Calculations on the electron-induced cleavage of a free Ni(CO)(PF3) molecule into neutral Ni(PF3), the CO⁺ fragment ion and 2 outgoing electrons with CCSD(T)//ωB97X-D3(BJ) (remark: not checked against measurements; some of this molecule's thresholds have a large triples correction) yield a 0 K thermochemical threshold energy of 15.84 eV. Calculations on the gas-phase dissociative ionization e⁻ + Ti(NH2)(NMe2)2 → Ti(NH2)(NMe2) + NMe2⁺ (rearranged) + 2 e⁻ with r²SCAN-D4//ωB97X-D3(BJ) (remark: not checked against measurements; a structure keeps a stray imaginary mode) yield a 0 K thermochemical threshold energy of 9.43 eV.